DFT results

harmonic transition-state theory on RPBE//rev-vdW-DF2 gives the reaction Cu(hfac)(vtms)* → Cu(vtms)* + hfac* on Al-terminated θ-CuAl2(001) precovered with 1.6 hfac per nm² (1.83 nm² cell, hfac: hexafluoroacetylacetonate, vtms: vinyltrimethylsilane, SiC5H12) (remark: the surface itself rearranges; the layer rearranges into a higher form than its reference, and a lower one may exist; may be too fast, as any rise to the separated fragments isn't counted; the reactant is unbound in this method, so this means little) a log10 of the forward rate constant in s⁻¹ at 200 °C of 3.3, a log10 of the forward rate constant in s⁻¹ at 300 °C of 5.0 and a log10 of the forward rate constant in s⁻¹ at 400 °C of 6.3.

harmonic transition-state theory on RPBE//rev-vdW-DF2 predicts that the reaction Ir(MeCp)(cod)* → Ir(MeCp)* + cod* on Ir(211) precovered with 7.7 O per nm² (1.82 nm² cell, cod: 1,5-cyclooctadiene) (remark: an adsorbed state may be short-lived; DFT didn't follow the whole path; may be too fast, as any rise to the separated fragments isn't counted) has a log10 of the forward rate constant in s⁻¹ at 200 °C of 3.0, a log10 of the forward rate constant in s⁻¹ at 300 °C of 4.8 and a log10 of the forward rate constant in s⁻¹ at 400 °C of 6.1.

harmonic transition-state theory on RPBE//rev-vdW-DF2 predicts that the elementary step NH₃* + F* → NH₂* + HF* on Al/Ru-terminated RuAl(110) has a common logarithm of the rate constant of the forward reaction in s⁻¹ per site, at 200 °C and unit coverages of -0.5, a common logarithm of the rate constant of the forward reaction in s⁻¹ per site, at 300 °C and unit coverages of 1.6, a common logarithm of the rate constant of the forward reaction in s⁻¹ per site, at 400 °C and unit coverages of 3.1 and a log10 kb (s⁻¹ per site, unit coverages) at 300 °C of 9.0.

harmonic transition-state theory on r²SCAN+rVV10//rev-vdW-DF2 gives the reaction HCOOH* → COOH* + H* on Rh(211) precovered with 9.4 CO per nm² (1.07 nm² cell) (remark: the same calculation in rev-vdW-DF2 missed its lab check on clean surfaces' barriers; the barrier may be too high, as the path starts above the reactants' lowest state; the slab's lower magnetic state isn't used) a log10 of the forward rate constant in s⁻¹ at 200 °C of 3.3, a log10 of the forward rate constant in s⁻¹ at 300 °C of 4.9 and a log10 of the forward rate constant in s⁻¹ at 400 °C of 6.0.